Simulation summary

Within r2SCAN+rVV10, Al(111) with Pd in a quarter of its top layer (remark: the added element's arrangement is assumed) is found to have a vacuum work function of 4.1 eV.